| Compound | Symmetry | Theory | Remark | Enthalpy of mixing ΔH_mix from the Pnma end members CsSnBr3 and CsSnCl3 [meV atom⁻¹] |
|---|---|---|---|---|
| Cs2Sn2Br5Cl | No. 26 | r²SCAN | doubtful: the cell and its end members may not have kept one structure | 5.987 |